Calculated properties

EuIn15Te7Se16I (P1) | r2SCAN+rVV10 (remark: the magnetic order is undecided) | magnetization M 0.17 μB/atom
CsK2Sc9Te12 (C2/m, #12) | r2SCAN+rVV10 | crystallographic density D_x 5.06 g/cm3 | E_hull (compound itself excluded from the hull) 7 meV per atom | E_coh 4.36 eV per atom | electronic density of states at the Fermi level N(E_F) 0.36 per eV per atom
F6NdPr (P321, #150) | hybrid DFT (HSE06) (remark: 4f levels left out) | calculated smallest direct gap 9.97 eV
GeO6Ti2 (I4_1/amd, #141) | HSEsol | calculated smallest direct gap 4.10 eV | crystallographic density D_x 4.50 g/cm3 | E_hull (compound itself excluded from the hull) 44 meV per atom
thallium(I) phosphate (Tl3PO4) (P6_3, #173) | r2SCAN+rVV10 | calculated smallest direct gap 3.06 eV
Cd5O8Y2 (Immm, #71) | DFT (r2SCAN) | enthalpy of formation -1.99 eV per atom
Cr3Sb5O16 (C2/c) | r2SCAN+U | shear modulus 101 GPa | Young's modulus 257 GPa
copper(II) selenide (CuSe) (Cmcm, #63), (001) surface | DFT (r2SCAN) | work function Φ 5.76 eV